First-principles data

We ran rMS-RPBEl on CaLaIr [I4mm] (lattice parameters set to CaLaNi values) (remark: doubtful) and found that its D(E) averaged from about 0.2 eV below to about 0.2 eV above EF is 0.637 states/eV per atom and its average vF is 2.299 10⁵ m/s. When Sr₂InO₄ [I4/mmm] is calculated with WC, the D(E) averaged from about 0.2 eV below to about 0.2 eV above EF is 1.226 states/eV per atom. We ran rSCAN on RuCuAl₆ [Cmmm] and found that its D(E) averaged from about 0.2 eV below to about 0.2 eV above EF is 0.362 states/eV per atom. We ran DFT-HSE06 on InAl₃N₂As₂ [P3m1] (P = 20 GPa) and found that its D(E) averaged from about 0.2 eV below to about 0.2 eV above EF is 0.046 states/eV per atom. When TiZn₃ [P6₃/mmc] (lattice parameters set to ZrZn₃ values) is calculated with BLYP, the D(E) averaged from about 0.2 eV below to about 0.2 eV above EF is 0.607 states/eV per atom. When CoW [Pm-3m] is calculated with HLE17 (remark: not the ground state), the D(E) averaged from about 0.2 eV below to about 0.2 eV above EF is 0.781 states/eV per atom, the degree of spin polarisation around EF is 10.82 % and the max. atomic spin moment ms is 1.689 μB. We ran SG4 on MgCu4In [F-43m] and found that its D(E) averaged from about 0.2 eV below to about 0.2 eV above EF is 0.447 states/eV per atom. When Au₅AgAl [P4/mmm] is calculated with r²SCAN+rVV10 (remark: doubtful), the D(E) averaged from about 0.2 eV below to about 0.2 eV above EF is 0.297 states/eV per atom.